First-principles data

Crystal & Space group & System & Functional & avg. 1NN radial relaxation around the defect (+ outward, − inward) [angstrom] & max. displacement of host atoms [angstrom] \\
\hline
ZrHf$_{5}$N$_{5}$ & C2/m, No. 12 & neutral hafnium vacancy (site 3 of 3), 33-atom cell & r²SCAN & 0.090 & 0.125 \\